## C$_{10}$H$_{7}$ClN$_{2}$O$_{2}$ (#4)
r2SCAN+rVV10 results
valence-band separation E$_{v1}$ − E$_{v2}$: 0.10 eV

## NaAg$_{2}$YBr$_{6}$ (#146)
r2SCAN+rVV10 results
valence-band separation E$_{v1}$ − E$_{v2}$: 0.00 eV

## C$_{24}$H$_{32}$Br$_{2}$N$_{4}$O$_{6}$ (#2)
r2SCAN+rVV10 results
valence-band separation E$_{v1}$ − E$_{v2}$: 0.00 eV

## RbPbP (#156)
r2SCAN+rVV10 results
valence-band separation E$_{v1}$ − E$_{v2}$: 0.53 eV

## BaCl$_{2}$·2H$_{2}$O (#14)
r²SCAN results
valence-band separation E$_{v1}$ − E$_{v2}$: 0.00 eV

## C30H38S12 (P-1)
r2SCAN+rVV10 results
valence-band separation E$_{v1}$ − E$_{v2}$: 0.27 eV

## C$_{12}$H$_{28}$N$_{2}$O$_{4}$Pd (#2)
r2SCAN+rVV10 results
valence-band separation E$_{v1}$ − E$_{v2}$: 0.07 eV

## N-phase sodium niobate
r²SCAN results
valence-band separation E$_{v1}$ − E$_{v2}$: 0.00 eV

## ordered Ga$_{0.125}$Al$_{0.875}$N (#8)
r²SCAN results
valence-band separation E$_{v1}$ − E$_{v2}$: 0.06 eV

## ZrSnCl$_{6}$ (#163)
r2SCAN+rVV10 results
valence-band separation E$_{v1}$ − E$_{v2}$: 0.00 eV

## Cs$_{3}$TeF (#221)
r2SCAN+rVV10 results
valence-band separation E$_{v1}$ − E$_{v2}$: 0.00 eV

## Ca2B8O13(OH)2 (P-1)
r²SCAN results
valence-band separation E$_{v1}$ − E$_{v2}$: 0.07 eV

## C6H12BO4N2Br (P1)
r2SCAN+rVV10 results
valence-band separation E$_{v1}$ − E$_{v2}$: 0.03 eV

## CdCON$_{2}$H$_{4}$Cl$_{2}$ (#2)
r2SCAN+rVV10 results
valence-band separation E$_{v1}$ − E$_{v2}$: 0.01 eV

## C$_{30}$H$_{18}$N$_{4}$ (#2)
r2SCAN+rVV10 results
valence-band separation E$_{v1}$ − E$_{v2}$: 0.57 eV

## LaAg$_{2}$BiO$_{2}$S$_{2}$ (#99)
r²SCAN results
valence-band separation E$_{v1}$ − E$_{v2}$: 0.00 eV

## Cs2Ag2ZrSe4 (C222)
r2SCAN+rVV10 results
valence-band separation E$_{v1}$ − E$_{v2}$: 0.09 eV

## Rb$_{2}$ZnPH (#11)
r2SCAN+rVV10 results
valence-band separation E$_{v1}$ − E$_{v2}$: 0.00 eV

## Ta$_{3}$SI$_{7}$ (#156)
r2SCAN+rVV10 results
valence-band separation E$_{v1}$ − E$_{v2}$: 0.00 eV

## FrCl4F (C2/m)
r2SCAN+rVV10 results
valence-band separation E$_{v1}$ − E$_{v2}$: 0.00 eV

## SrAgScSe$_{2}$S (#63)
r²SCAN results
valence-band separation E$_{v1}$ − E$_{v2}$: 0.09 eV

## Ca$_{2}$CdBiSb (#36)
r2SCAN+rVV10 results
valence-band separation E$_{v1}$ − E$_{v2}$: 0.13 eV

## CsNaPtBi$_{2}$ (#63)
r2SCAN+rVV10 results
valence-band separation E$_{v1}$ − E$_{v2}$: 0.26 eV

## Nb2Co2AlBi (I-42d)
r²SCAN results
valence-band separation E$_{v1}$ − E$_{v2}$: 0.00 eV